Computed values

According to LAK + Landauer transport, F at the (11-24)[1-100] symmetric tilt grain boundary in hcp Ru (substituting for Ru, 3.1 solute atoms per nm²) (remark: the same calculation in r2SCAN missed its lab check on pure metals' clean boundaries; may not be converged) has a segregation-induced change in GB specific resistance of 0.128 fΩ m², an area-normalized resistance of 0.877 fΩ m², a ⟨R⟩, average electron reflection probability of 60.8 % and a ballistic Landauer conductance per unit area of 0.6931 ×10¹⁵ S/m². At the rev-vdW-DF2 level, MoOCl3* on Zn-precovered Mo(110), 14.3 Zn nm⁻² (surface cell area 1.12 nm²) (remark: this method missed its lab check on clean surfaces) shows an Ead (negative = bound) of -1.80 eV. According to r²SCAN+rVV10, the band of the Si-N stretch of N bonded to two C, Hf and Si (mixed with the symmetric Si-C stretch of CH3 bonded to Si; symmetric N-C stretch of CH3 bonded to N; one mode per cell) at the reacting site after the step SiMe2(NMe2)2 → SiMe2(NMe2)* + NMe2* on bare monoclinic HfO2(-111) (1.3 nm² cell) (remark: not checked against measurements; the product may have lower forms) has an infrared intensity I⊥ (per cell, field perpendicular to the surface plane) of 1.7 km/mol. According to rev-vdW-DF2, a parallel bilayer of MgBr2 on GaSe in AbbA AbC stacking (stacking written from the bottom layer up, anion sites capitalized, lattice mismatch fully accommodated by strain) (remark: not checked against measurements) has an electrostatic potential offset between vacuum plateaus (top minus bottom) of 46.5 mV. According to LC-ωPBE-D3(BJ)/SMD//B3LYP-D4, In-O bond breaking by HF2⁻(aq) in In2O3 modeled as an In(OH)F(H2O)-OIn(OH)2(H2O) cluster (3 additional explicit water molecules, 1 M etchant, pathway in which the metal first binds the incoming group) (remark: this method missed its lab check; includes the metal's uptake of water; the metal may hold too few waters; forms with a further bridge, which can be much lower, were left out) has a Gibbs free energy of the first transition state (In-F bond formation) relative to the separated reactants at 25 °C of -34.2 kJ/mol, a relative free energy ΔG of IM1 at 25 °C (bond still intact, new ligand other than water at the metal centre, separated reactants taken as zero) of -77.8 kJ/mol, a Gibbs energy of the In–F bond-forming transition state (TS2) at 25 °C measured from the reactants at infinite separation of -35.1 kJ/mol, a Gibbs free energy of the second intermediate (bond intact, new non-water ligand on the metal) relative to the separated reactants at 25 °C of -79.3 kJ/mol and a ΔG‡ for In-O bond cleavage via TS3 measured from the separated reactants at 25 °C of -39.2 kJ/mol. At the LAK on r²SCAN geometries level, an In atom (neighbours O at 2.08, 2.12, 2.12, 2.17 and 2.33 Å; nearest metal In at 3.18 Å; 2.23 Å from the defect) at an O vacancy with one H 3.7 Å away (charge 0; as H on metal; the missing O was bonded to 3 Ga; the metals nearest to the vacant site are Ga at 1.7 Å, In at 2.2 Å, In at 2.3 Å, In at 3.0 Å and Ga at 3.4 Å) in a-In-Ga-O (cation ratio In:Ga = 1:2) (remark: a learned potential made the glass; this form is never the stable one in HSE06) shows a s-orbital spin population in the atom's PAW sphere of 0.010 electrons, a p spin population ρp inside the atom's PAW sphere of 0.011 electrons and an on-site d spin population (PAW sphere) of 0.009 electrons. At the r²SCAN on HSE06 geometries level, the Ti_Zr–F_O pair in monoclinic ZrO2 (charge -1, spin 1, on the O site with 3 Zr at a mean 2.09 Å, about C1 symmetry, nucleus: Ti with 6 O at 2.14 to 2.29 Å and 1 F at 2.20 Å, part of the defect and with the most spin) (remark: transition-metal guests' couplings missed their lab check; the orbital term is left out, and may be large; in a test radical the isotropic part was over 25% off the all-electron value) shows a ⁴⁷Ti anisotropic hyperfine coupling b (A∥ = a + 2b) of -2.32 MHz. According to RPBE//rev-vdW-DF2, adsorbed ZrF3 on ZrSi2(021) (axes c < a < b) with Si termination (remark: the same calculation in rev-vdW-DF2 missed its lab check) has an Ead (negative = bound) of -2.04 eV and a formation energy referenced to solid Zr and gas-phase HF and H2 of -5.51 eV. At the r²SCAN level, antimony interstitial in amorphous Ta39Al14N47 (relaxed from the largest voids, site-averaged) (remark: a learned potential made the glass) shows a Sb Bader charge at the local minimum of -0.93 e, a VB(Sb), relaxed site of 26.8 Å3, a magnetic moment of Sb at rest of 0 μB and a shortest interatomic distance from Sb after relaxation of 2.61 angstrom. At the PBEsol on HSE06 geometries level, a Ta_Si center in 4H-SiC (4H polytype, charge 0, spin 1/2, on the quasi-cubic site of Si, about C1 symmetry, nucleus: C with 3 Si at 1.87 to 1.88 Å and 1 Ta at 2.12 Å, 2.12 Å from the atom with the most spin) (remark: not fully relaxed) shows an A_iso(¹³C) of -10.3 MHz, a dipolar ¹³C hyperfine coupling constant T (A∥ = a_iso + 2T) of 1.06 MHz and a local spin population from Voronoi analysis of 0.030 electrons. At the PBEsol on rescaled r²SCAN geometries level, diffusion of interstitial fluorine in ZrB2 [#191] (remark: not checked against measurements) shows a diffusion barrier in the (001) plane without zero-point correction of 1.24 eV and an activation energy for migration in the (001) plane including r2SCAN zero-point energy of 1.21 eV. At the rev-vdW-DF2 level, gaseous AlC9H23N2O, the monomer of Al2(C7H17N2O)2(Me)4 (C7H17N2O has SMILES CN(C)CC([O-])CN(C)C) (from the crystal with space group P-1, 1 formula unit per primitive cell, hypothetical packing copied from the In analogue, an ordered model of a disordered crystal) shows a lowest normal-mode frequency (harmonic) of 26 cm^-1.